Simulation summary

Calculations on SrScAu2Ga2 [P-3m1] (in the SrYAu2Ga2 lattice) with PBEsol+SOC yield a density of states within about 0.2 eV of the Fermi energy of 0.470 states/eV per atom.